Simulation summary

compound, symmetry, theory, result
tetragonal PtCoSbO6, No. 102, r²SCAN+U, electric field gradient V_zz at Co 19.6 ×10²¹ V/m²; Co quadrupolar asymmetry parameter η_Q 0.09; Co NQCC (absolute value) 199 MHz; highest NQR transition frequency for Co 42.6 MHz; electric field gradient V_zz at Sb 5.79 ×10²¹ V/m²; Sb quadrupolar asymmetry parameter η_Q 0.64
triclinic C26H32N2NiO2S4, No. 2, r²SCAN+rVV10, electric field gradient V_zz at N -11.1 ×10²¹ V/m²; N quadrupolar asymmetry parameter η_Q 0.04; N NQCC (absolute value) 5.49 MHz; highest NQR transition frequency for N 4.17 MHz; electric field gradient V_zz at Ni -16.7 ×10²¹ V/m²; Ni quadrupolar asymmetry parameter η_Q 0.19
orthorhombic Ni5LaP2, No. 71, r2SCAN, electric field gradient V_zz at La 4.28 ×10²¹ V/m²; La quadrupolar asymmetry parameter η_Q 0.22; La NQCC (absolute value) 21.3 MHz; highest NQR transition frequency for La 4.54 MHz; electric field gradient V_zz at P -2.43 ×10²¹ V/m²; P quadrupolar asymmetry parameter η_Q 0.76
1T-VCl2, -, r²SCAN+U+rVV10, electric field gradient V_zz at V -0.169 ×10²¹ V/m²; V quadrupolar asymmetry parameter η_Q 0.50; V NQCC (absolute value) 0.212 MHz; highest NQR transition frequency for V 0.044 MHz; electric field gradient V_zz at Cl -2.04 ×10²¹ V/m²; Cl quadrupolar asymmetry parameter η_Q 0.26
rhombohedral SnZnAg2Cl6, No. 146, r2SCAN, electric field gradient V_zz at Zn 0.35 ×10²¹ V/m²; Zn quadrupolar asymmetry parameter η_Q 0.00; Zn NQCC (absolute value) 1.03 MHz; highest NQR transition frequency for Zn 0.309 MHz; electric field gradient V_zz at Sn 0.68 ×10²¹ V/m²; Sn quadrupolar asymmetry parameter η_Q 0.00
trigonal In2AuPd, No. 164, r2SCAN, electric field gradient V_zz at Pd -9.57 ×10²¹ V/m²; Pd quadrupolar asymmetry parameter η_Q 0.00; Pd NQCC (absolute value) 153 MHz; highest NQR transition frequency for Pd 45.8 MHz; electric field gradient V_zz at In 9.74 ×10²¹ V/m²; In quadrupolar asymmetry parameter η_Q 0.00
Nb4CuC2S, P-6m2, r2SCAN, electric field gradient V_zz at S 3.55 ×10²¹ V/m²; S quadrupolar asymmetry parameter η_Q 0.00; S NQCC (absolute value) 5.95 MHz; highest NQR transition frequency for S 2.98 MHz
orthorhombic MgYSi, No. 62, r2SCAN, electric field gradient V_zz at Y -2.06 ×10²¹ V/m²; Y quadrupolar asymmetry parameter η_Q 0.91; electric field gradient V_zz at Mg 0.44 ×10²¹ V/m²; Mg quadrupolar asymmetry parameter η_Q 0.93; Mg NQCC (absolute value) 2.12 MHz; highest NQR transition frequency for Mg 0.566 MHz
tetragonal AlInF4, No. 140, r2SCAN, electric field gradient V_zz at In 2.08 ×10²¹ V/m²; In quadrupolar asymmetry parameter η_Q 0.00; In NQCC (absolute value) 38.8 MHz; highest NQR transition frequency for In 6.47 MHz; electric field gradient V_zz at Al -2.08 ×10²¹ V/m²; Al quadrupolar asymmetry parameter η_Q 0.00
FeGeAsO, Pmc21, r2SCAN, electric field gradient V_zz at As 9.11 ×10²¹ V/m²; As quadrupolar asymmetry parameter η_Q 0.59; As NQCC (absolute value) 68.5 MHz; highest NQR transition frequency for As 36.2 MHz; electric field gradient V_zz at O -6.14 ×10²¹ V/m²; O quadrupolar asymmetry parameter η_Q 0.25
rhombohedral In3Tl4NaBr8, No. 166, r²SCAN+rVV10, electric field gradient V_zz at Na 0.031 ×10²¹ V/m²; Na quadrupolar asymmetry parameter η_Q 0.00; Na NQCC (absolute value) 0.077 MHz; highest NQR transition frequency for Na 0.039 MHz; electric field gradient V_zz at In 0.75 ×10²¹ V/m²; In quadrupolar asymmetry parameter η_Q 0.95
orthorhombic InFe2Th2, No. 65, r2SCAN, electric field gradient V_zz at In -10.1 ×10²¹ V/m²; In quadrupolar asymmetry parameter η_Q 0.41; In NQCC (absolute value) 189 MHz; highest NQR transition frequency for In 31.1 MHz
tetragonal AgCuRh, No. 129, r2SCAN, electric field gradient V_zz at Rh -1.83 ×10²¹ V/m²; Rh quadrupolar asymmetry parameter η_Q 0.00; electric field gradient V_zz at Cu 0.26 ×10²¹ V/m²; Cu quadrupolar asymmetry parameter η_Q 0.00; Cu NQCC (absolute value) 1.37 MHz; highest NQR transition frequency for Cu 0.686 MHz
trigonal AlSrIO6, No. 163, r2SCAN, electric field gradient V_zz at O 13.7 ×10²¹ V/m²; O quadrupolar asymmetry parameter η_Q 0.22; O NQCC (absolute value) 8.49 MHz; highest NQR transition frequency for O 2.52 MHz
Cs3BiO4, P-1, r2SCAN, electric field gradient V_zz at Bi -16.3 ×10²¹ V/m²; Bi quadrupolar asymmetry parameter η_Q 0.73; Bi NQCC (absolute value) 167 MHz; highest NQR transition frequency for Bi 26.5 MHz
Mg5ZnGa4, P4/mmm, r2SCAN, electric field gradient V_zz at Zn 1.09 ×10²¹ V/m²; Zn quadrupolar asymmetry parameter η_Q 0.00; Zn NQCC (absolute value) 3.22 MHz; highest NQR transition frequency for Zn 0.966 MHz
K6Po2O, P-3m1, r²SCAN+rVV10, electric field gradient V_zz at K -3.65 ×10²¹ V/m²; K quadrupolar asymmetry parameter η_Q 0.47; K NQCC (absolute value) 5.32 MHz; highest NQR transition frequency for K 2.76 MHz; electric field gradient V_zz at Po -2.45 ×10²¹ V/m²; Po quadrupolar asymmetry parameter η_Q 0.00
Cu3Zn2, R-3m, r2SCAN, electric field gradient V_zz at Zn -2.16 ×10²¹ V/m²; Zn quadrupolar asymmetry parameter η_Q 0.00; Zn NQCC (absolute value) 6.38 MHz; highest NQR transition frequency for Zn 1.91 MHz
orthorhombic Au5CuPd, No. 65, r2SCAN, electric field gradient V_zz at Pd 1.98 ×10²¹ V/m²; Pd quadrupolar asymmetry parameter η_Q 0.42; Pd NQCC (absolute value) 31.6 MHz; highest NQR transition frequency for Pd 9.17 MHz; electric field gradient V_zz at Cu 1.25 ×10²¹ V/m²; Cu quadrupolar asymmetry parameter η_Q 0.21
tetragonal SnAl4Ru5, No. 123, r2SCAN, electric field gradient V_zz at Sn -2.28 ×10²¹ V/m²; Sn quadrupolar asymmetry parameter η_Q 0.00
orthorhombic RhSc2Y, No. 63, r2SCAN, electric field gradient V_zz at Y 5.32 ×10²¹ V/m²; Y quadrupolar asymmetry parameter η_Q 0.15; electric field gradient V_zz at Sc 0.39 ×10²¹ V/m²; Sc quadrupolar asymmetry parameter η_Q 0.72; Sc NQCC (absolute value) 2.10 MHz; highest NQR transition frequency for Sc 0.424 MHz
monoclinic MnZnY2O6, No. 14, r²SCAN+U, electric field gradient V_zz at Mn 1.29 ×10²¹ V/m²; Mn quadrupolar asymmetry parameter η_Q 0.33; Mn NQCC (absolute value) 10.3 MHz; highest NQR transition frequency for Mn 3.03 MHz
monoclinic Au3MgSr3, No. 12, r2SCAN, electric field gradient V_zz at Mg -0.25 ×10²¹ V/m²; Mg quadrupolar asymmetry parameter η_Q 0.43; Mg NQCC (absolute value) 1.20 MHz; highest NQR transition frequency for Mg 0.347 MHz
ZnPdPt2O6, Cmmm, r2SCAN, electric field gradient V_zz at Zn 5.70 ×10²¹ V/m²; Zn quadrupolar asymmetry parameter η_Q 0.46; Zn NQCC (absolute value) 16.8 MHz; highest NQR transition frequency for Zn 4.86 MHz